formula & space group & functional & largest paramagnetic-state d-shell local moment at long times [Bohr magnetons] & max. instantaneous d moment [Bohr magnetons] & ratio of the quasiparticle effective mass to the band mass \\
\hline
SrMoS$_{3}$ & Pm$\bar{3}$m & PBEsol+DMFT & 0.385 & 1.858 & 1.292 \\